* C (Fd-3m), Zn on C's site, neutral, 2 unpaired electrons, 1e20 defects/cm³: HSE06 (partly with r²SCAN force constants) + T-matrix and Boltzmann transport (remark: the same calculation in r2SCAN missed its lab check; leaves out scattering by the defect's spin or reorientation; rough, as its spin state depends on the k-points) κ_L at 200 K 429 W/m·K, κ_L at 400 K 369 W/m·K, κ_L at 600 K 365 W/m·K
* zinc-blende AlP (F-43m), interstitial Zn, charge +2, no free-carrier scattering, 1e20 defects/cm³: HSE06 (partly with r²SCAN force constants) + T-matrix and Boltzmann transport (remark: the same calculation in r2SCAN missed its lab check on dopants that give free carriers; the defect's scattering is probably a little low) κ_L at 200 K 61.3 W/m·K, κ_L at 400 K 34.9 W/m·K, κ_L at 600 K 25.5 W/m·K
* gallium(III) arsenide, Sn substituting for As, charge +1, 2 unpaired electrons, no free-carrier scattering, 1e20 defects/cm³: HSE06 (partly with r²SCAN force constants) + T-matrix and Boltzmann transport (remark: the same calculation in r2SCAN missed its lab check on dopants that give free carriers; the defect's scattering is probably a little low; leaves out scattering by the defect's spin or reorientation; rough, as its electronic state depends on the k-points) κ_L at 200 K 34.9 W/m·K, κ_L at 400 K 20.2 W/m·K, κ_L at 600 K 14.3 W/m·K
* gallium antimonide, Cu substituting for Ga, charge -2, no free-carrier scattering, 1e20 defects/cm³: r²SCAN + T-matrix and Boltzmann transport (remark: this method missed its lab check on dopants that give free carriers; the defect's scattering is probably a little low) κ_L at 200 K 45.1 W/m·K, κ_L at 400 K 22.2 W/m·K, κ_L at 600 K 14.1 W/m·K